compound  symmetry  system  functional  remark  result
Cd2 S2 Se3 Te1 Zn4  #8  under uniaxial strain of +2% in the [001] direction  DFT (PBEsol)  -  hole mass (harmonic mean over directions) 0.223 m_e; energy relative to the unstrained cell 1.822 meV/atom; uniaxial stress, positive in tension 1.315 GPa
C₆H₆N₂O₂Te  #2  -  r²SCAN+D3(BJ)  -  hole mass (harmonic mean over directions) 2.172 m_e
As2 Ba3 S8  #164  (0001) biaxial strain, ε∥ = +1.5%, ε⊥ = 0  mBJ  -  hole mass (harmonic mean over directions) 1.084 m_e; median energy of the optical transitions 6.924 eV
Bi3 O2 S4 Sb1  #8  at 4.5 GPa  r2SCAN meta-GGA  doubtful  hole mass (harmonic mean over directions) 0.974 m_e